Computed values

crystal & space group & case & method & remark & mean nearest-neighbour (NN) spacing [angstrom] & film thickness measured between the outermost atomic centers [angstrom] & minimum nearest-neighbour distance [angstrom] \\
\hline
TiPt$_2$Zn$_2$ & C2/m, No. 12 & (001) slab, film thickness 8.8 Å & r2SCAN & - & 2.601 & 7.997 & 2.549 \\
Cd$_2$CuP$_2$O$_8$ & P$\bar{1}$, No. 2 & (001) slab, film thickness 6.5 Å & HSE06 & - & 1.658 & 4.622 & 1.517 \\
AuCu$_2$Sn$_3$ & P$\bar{3}$m1, No. 164 & (10$\bar{1}$0) slab, film thickness 10.9 Å & r2SCAN & - & 2.613 & 9.469 & 2.471 \\
MgAu$_8$Ga$_2$ & C2/m, No. 12 & (100) slab, film thickness 14.2 Å & PBEsol & - & 2.685 & 12.67 & 2.561 \\
sanguite (KCuCl$_3$) & P2$_1$/c, No. 14 & (010) slab, film thickness 13.7 Å & PBEsol & not the ground state & 2.411 & 12.20 & 2.230 \\
InGa$_4$AsSb$_4$ & Imm2, No. 44 & (100) slab, film thickness 8.7 Å & HSE06 & - & 2.588 & 7.259 & 2.431 \\
Ti$_5$In$_2$Sb & I4/mmm, No. 139 & (100) slab, film thickness 10.4 Å & r2SCAN & - & 2.867 & 8.782 & 2.785 \\
NbRuAu & Cmcm, No. 63 & (100) slab, film thickness 7.6 Å & r2SCAN & - & 2.614 & 6.260 & 2.448 \\
Ag$_5$Se & P$\bar{6}$2m, No. 189 & (10$\bar{1}$0) slab, film thickness 13.1 Å & PBEsol & - & 2.732 & 12.39 & 2.598 \\
MgZr3 & R-3m & (10-10) surface, 9.1 Å film & r2SCAN & - & 3.022 & 8.393 & 2.884 \\
TiNb & P4/nmm & (001) surface, 19.3 Å film & r2SCAN & - & 2.801 & 17.72 & 2.767 \\
Ta$_2$MoGa & P4/mmm, No. 123 & (110) slab, film thickness 9.4 Å & r2SCAN & - & 2.695 & 7.841 & 2.660 \\
Sc$_2$N & I4$_1$/amd, No. 141 & (001) slab, film thickness 9.5 Å & r2SCAN & - & 2.204 & 7.422 & 2.181 \\
Sc$_4$GaC$_2$Sb & P$\bar{6}$m2, No. 187 & (11$\bar{2}$0) slab, film thickness 6.6 Å & r2SCAN & - & 2.288 & 5.861 & 2.102 \\
SrRu$_2$Ge$_2$ & Fddd, No. 70 & (010) slab, film thickness 7.8 Å & r2SCAN & - & 2.547 & 6.315 & 2.372 \\
MoIr$_3$Al$_2$ & P4/mmm, No. 123 & (110) slab, film thickness 10.2 Å & r2SCAN & - & 2.541 & 8.611 & 2.430 \\